Simulation summary

We ran DFT (r2SCAN) on Mg₄PdAg₅ in C2/m and found that its ħω_p is 7.47 eV, its root mean square (RMS) electron velocity on the Fermi surface is 11.2 ×10⁵ m/s, its ρλ is 10.3 ×10⁻¹⁶ Ω m², its minimum plasma frequency is 7.01 eV, its max. plasma freq. is 8.00 eV and its ρλ along the most favorable axis is 9.27 ×10⁻¹⁶ Ω m².